{"compound": "ZnV2O4", "space_group": "I41/a", "method": "r2SCAN+U", "net moment [μB/atom]": 0.00}
{"compound": "BaCd₄Al₁₂Se₉S₁₂", "space_group": "Cmm2, No. 35", "method": "r2SCAN+rVV10", "energy of formation [eV/atom]": -1.11}
{"compound": "Zr₂SbN₂", "space_group": "P-3m1, No. 164", "method": "r²SCAN", "energy of formation [eV/atom]": -1.46}
{"compound": "NaMgSbO4", "space_group": "Pnma", "method": "r²SCAN", "net moment [μB/atom]": 0.00}
{"compound": "Cs₂CaSnBr₆", "space_group": "P2₁/c, No. 14", "method": "r2SCAN+rVV10", "net moment [μB/atom]": 0.00}
{"compound": "BaAc2GeSe2", "space_group": "P-3m1", "system": "(10-12) surface", "method": "r2SCAN+rVV10", "work function [eV]": 3.09}
{"compound": "Mg₁₂TeS₁₁", "space_group": "P2₁/m, No. 11", "method": "r²SCAN", "volume [Å³/atom]": 18.3}
{"compound": "BaSm₆₃", "space_group": "Fm-3m, No. 225", "method": "r²SCAN", "volume [Å³/atom]": 34.2}
{"compound": "cubic strontium tin oxide (210)", "method": "r²SCAN", "surface energy [J/m2]": 1.52}
{"compound": "Ti7In2Ga2B8", "space_group": "Pmn21", "method": "r²SCAN", "volume [Å³/atom]": 12.2}
{"compound": "Ta₂NbCo₃Si₃", "space_group": "Imm2, No. 44", "method": "r²SCAN", "net moment [μB/atom]": 0.00}
{"compound": "MgZrAs₂ (10-10)", "space_group": "P6₃mc, No. 186", "method": "r²SCAN", "surface energy [J/m2]": 0.91}
{"compound": "ordered In₀.₂₅Ga₀.₇₅Sb", "space_group": "P-43m, No. 215", "system": "H in an interstitial position", "method": "r2SCAN+rVV10, against HSE06's band edges", "defect's deepest level, from the nearer band edge [eV]": 0.17, "defect's donor level, below the conduction-band bottom [eV]": 0.17, "defect's acceptor level, above the valence-band top [eV]": 0.36, "formation energy of interstitial H⁺ at the valence-band top [eV]": 1.64}
{"compound": "BaPbTe₂", "space_group": "P4₁2₁2, No. 92", "method": "r2SCAN+rVV10", "density [g/cm³]": 6.31, "cohesive energy [eV/atom]": 3.85}
{"compound": "CuGaHfS₄", "space_group": "P4₁22, No. 91", "method": "r²SCAN", "volume [Å³/atom]": 19.2}
{"compound": "Ni2Ga3Sb", "space_group": "R3m", "method": "r²SCAN", "volume [Å³/atom]": 16.1}
{"compound": "Cr3Ti2WO16", "space_group": "P-1", "method": "r2SCAN+rVV10", "shear modulus [GPa]": 34, "Young's modulus [GPa]": 78}
{"compound": "Er₈AuAl₇O₂₄", "space_group": "P-1, No. 2", "method": "r2SCAN0", "energy of formation [eV/atom]": -3.48}
{"compound": "LuSbBr₃", "space_group": "P-3, No. 147", "system": "Sn dopant on a Sb site", "method": "r2SCAN+rVV10, against HSE06's band edges", "defect's acceptor level, above the valence-band top [eV]": 0.45, "defect's deepest level, from the nearer band edge [eV]": 0.45}
{"compound": "TiMoTe₄", "space_group": "Pmn2₁, No. 31", "method": "r2SCAN+D4", "volume [Å³/atom]": 27.6}
{"compound": "RbZn3GaS5", "space_group": "C2", "system": "P on S's site", "method": "r2SCAN, against HSE06's band edges", "defect's deepest level, from the nearer band edge [eV]": 1.33, "defect's acceptor level, above the valence-band top [eV]": 1.33, "defect's classical barrier to capture [eV]": 1.51}
{"compound": "ScCoPt₅Sn", "space_group": "P4/mmm, No. 123", "method": "r²SCAN", "energy above competing phases [meV/atom]": 44}
{"compound": "NiAlO(AsO₄)", "space_group": "P-1, No. 2", "method": "r2SCAN+U", "volume [Å³/atom]": 10.4}
{"compound": "Tb₃Pd₃Ga₈ (001)", "space_group": "Immm, No. 71", "method": "r²SCAN", "remark": "on (001), nearest to Ga", "energy of H2's fragments side by side in r2SCAN [eV]": -0.66}